1. Cs<sub>3</sub>Sn<sub>2</sub>Br<sub>3</sub>Cl<sub>4</sub> (#71): r²SCAN+rVV10 electron effective mass m* 0.20 m_0
2. PbMnCl<sub>6</sub> (#166): r²SCAN+U+rVV10 electron effective mass m* 1.70 m_0
3. Ba<sub>3</sub>Si<sub>6</sub>O<sub>12</sub>N<sub>2</sub> (#147): r2SCAN electron effective mass m* 0.53 m_0
4. Cs<sub>3</sub>KW<sub>2</sub>S<sub>8</sub> (#164): r²SCAN+rVV10 electron effective mass m* 1.70 m_0
5. Cs3SbSe3 (P213): r²SCAN+rVV10 electron effective mass m* 8.90 m_0
6. Sr<sub>4</sub>NiTaO<sub>8</sub> (#65): r²SCAN+U electron effective mass m* 1.20 m_0
7. CsNa<sub>3</sub>PbO<sub>4</sub> (#2): r2SCAN electron effective mass m* 0.51 m_0
8. CsCdAsSe<sub>3</sub> (#14): r²SCAN+rVV10 electron effective mass m* 2.10 m_0